compound	symmetry	theory	result
CaK₂PaSe₄	P2/m, monoclinic	r2SCAN+rVV10	sizes of spin moments (with spin-orbit coupling, Pa) 0.89 μB
RbLuMnTe3	Cmcm	r2SCAN+rVV10	sizes of spin moments (with spin-orbit coupling, Mn) 4.23 μB
Na2PuCdSb2	Pmc21	r2SCAN+rVV10	sizes of spin moments (with spin-orbit coupling, Pu) 5.16 μB; net spin moment (with spin-orbit coupling) 5.74 μB per formula unit
FeCoIr<sub>2</sub>	I-4m2	r2SCAN	sizes of spin moments (with spin-orbit coupling, Fe) 3.01 μB; sizes of spin moments (with spin-orbit coupling, Co) 1.76 μB; net spin moment (with spin-orbit coupling) 4.70 μB per formula unit
Li<sub>3</sub>InPu<sub>3</sub>S<sub>8</sub>	R-3m	r2SCAN	sizes of spin moments (with spin-orbit coupling, Pu) 4.32 μB; net spin moment (with spin-orbit coupling) 13.56 μB per formula unit
Mn<sub>5</sub>Pt<sub>6</sub>Ga	Immm	r2SCAN	sizes of spin moments (with spin-orbit coupling, Mn) 4.02 μB; net spin moment (with spin-orbit coupling) 4.26 μB per formula unit
LaNpBr6	P-6	r2SCAN+U	sizes of spin moments (with spin-orbit coupling, Np) 3.72 μB; net spin moment (with spin-orbit coupling) 3.88 μB per formula unit
Tl2Cu2USe4	C2/m	r2SCAN+rVV10	sizes of spin moments (with spin-orbit coupling, U) 1.86 μB; net spin moment (with spin-orbit coupling) 1.88 μB per formula unit
HfTi<sub>2</sub>Fe<sub>4</sub>As<sub>4</sub>	Pm	r2SCAN	sizes of spin moments (with spin-orbit coupling, Ti) 0.30 μB
LiBaPuO5	C2/c	r2SCAN+U	sizes of spin moments (with spin-orbit coupling, Pu) 1.04 μB
HfVSe<sub>4</sub>	C2/m	r2SCAN+rVV10	sizes of spin moments (with spin-orbit coupling, V) 1.40 μB; net spin moment (with spin-orbit coupling) 1.16 μB per formula unit
Fe2Sb3Te	Pm	r2SCAN	sizes of spin moments (with spin-orbit coupling, Fe) 1.67 μB
Bi<sub>2</sub>FeTiO<sub>6</sub>	P1	r2SCAN+U	sizes of spin moments (with spin-orbit coupling, Fe) 3.38 μB
Ag<sub>3</sub>Mn(IO<sub>3</sub>)<sub>6</sub>	P-1	r2SCAN	sizes of spin moments (with spin-orbit coupling, Mn) 3.30 μB; net spin moment (with spin-orbit coupling) 4.00 μB per formula unit
Cd<sub>2</sub>MnPuO<sub>6</sub>	R-3	r2SCAN+U	sizes of spin moments (with spin-orbit coupling, Mn) 2.86 μB; sizes of spin moments (with spin-orbit coupling, Pu) 3.26 μB; net spin moment (with spin-orbit coupling) 6.84 μB per formula unit
S₄Sr₂U	Pbam, orthorhombic	r2SCAN+rVV10	sizes of spin moments (with spin-orbit coupling, U) 1.78 μB; net spin moment (with spin-orbit coupling) 1.89 μB per formula unit